We ran r2SCAN molecular dynamics on the recoil ejection of TiO2 from the surface of initially bare TiN(100), then modified (added O: 5.6 per nm²) (kick along the outward normal to the group TiO2 as a whole with ligands that it shared with its neighbours, which has 2 Ti-N and 2 O-Ti bonds to the surface and whose Ti lies 1.04 Å below the highest atom, 0.71 nm² cell at 0 K, one trajectory after a recoil of 16.89 eV) and found that its maximum displacement magnitude among slab atoms when the TiO₂ has just cleared the surface is 0.31 Å.
When the recoil ejection of H2O from the surface of rearranged form of bare monoclinic HfO2(001), then modified (added HCl: 11.4 per nm²) (recoil: 1.796 eV to whole H₂O, direction: outward normal, surface attachment: 1 O-Hf bond, depth of group's O below highest atom: 2.31 Å, cell: 1.06 nm², temperature: 0 K, one trajectory) is calculated with r2SCAN molecular dynamics (remark: may be off, as the trajectory didn't conserve energy well), the maximum displacement magnitude among slab atoms when the H₂O has just cleared the surface is 1.04 Å.
When the recoil ejection of AlF from the surface of rearranged form of amorphous Al2O3 with F (kick along the outward normal to the group AlF as a whole, which has 3 Al-O bonds to the surface and whose Al lies 1.40 Å below the highest atom, 1.11 nm² cell at 0 K, one trajectory after a recoil of 18.28 eV) is calculated with r2SCAN molecular dynamics (remark: a learned potential made the glass), the maximum displacement magnitude among slab atoms when the AlF has just cleared the surface is 0.83 Å.
We ran r2SCAN molecular dynamics on the recoil ejection of AlO from the surface of clean Al(111) + 21.8 O/nm² (outward-normal kick to the whole AlO group incl. shared ligands, 4 Al-Al, 3 Al-O and 2 O-Al bonds to the surface, Al 0.66 Å below the highest atom, 0.83 nm² cell, 0 K, single trajectory at 15.28 eV recoil) and found that its maximum displacement magnitude among slab atoms when the AlO has just cleared the surface is 1.31 Å.